{"formula": "Mo4Pt3Rh", "sg": "Cmm2", "xc": "r2SCAN+rVV10", "density of states within about 0.2 eV of the Fermi level [states/eV per atom]": 0.515}
{"formula": "Lu2PtO2", "sg": "I4/mmm", "xc": "LDA (VWN)", "remark": "doubtful", "density of states within about 0.2 eV of the Fermi level [states/eV per atom]": 0.029}
{"formula": "Ge4C", "sg": "R3m", "case": "+1% biaxial strain in the (0001) plane", "xc": "AM05", "density of states within about 0.2 eV of the Fermi level [states/eV per atom]": 0.114}
{"formula": "HfMoC2", "sg": "P6_3/mmc", "xc": "PBEsol", "density of states within about 0.2 eV of the Fermi level [states/eV per atom]": 0.033}
{"formula": "V2Ga3", "sg": "C2/m", "xc": "HSE12", "density of states within about 0.2 eV of the Fermi level [states/eV per atom]": 0.213}
{"formula": "TaNbInC", "sg": "P-3m1", "xc": "LDA", "density of states within about 0.2 eV of the Fermi level [states/eV per atom]": 0.418}
{"formula": "ordered Sn0.25Si0.75", "sg": "P-6m2", "case": "+1% uniaxial strain along [0001]", "xc": "M06-SX", "density of states within about 0.2 eV of the Fermi level [states/eV per atom]": 0.066}
{"formula": "HfZr2Cu", "sg": "P4/mmm", "case": "+1.6% biaxial strain in the (001) plane, other dimensions held", "xc": "sX-LDA", "density of states within about 0.2 eV of the Fermi level [states/eV per atom]": 0.810, "mean Fermi velocity [10⁵ m/s]": 3.152}
{"formula": "V2PdN", "sg": "R-3m", "xc": "HSE12+SOC", "density of states within about 0.2 eV of the Fermi level [states/eV per atom]": 0.552, "mean Fermi velocity [10⁵ m/s]": 4.941}
{"formula": "BaZnSi3", "sg": "I4mm", "xc": "MS-PBEl", "density of states within about 0.2 eV of the Fermi level [states/eV per atom]": 0.305}
{"formula": "Lu4O", "sg": "Pm-3m", "xc": "LDA", "remark": "doubtful", "density of states within about 0.2 eV of the Fermi level [states/eV per atom]": 0.979}
{"formula": "BaCoCuP2", "sg": "I-4m2", "xc": "PBEsol", "density of states within about 0.2 eV of the Fermi level [states/eV per atom]": 0.788, "shear modulus (Hill average) [GPa]": 41.63, "Young's modulus (Hill average) [GPa]": 106.7, "elastic constant C11 [GPa]": 155.9, "elastic constant C12 [GPa]": 28.82, "elastic constant C13 [GPa]": 64.73}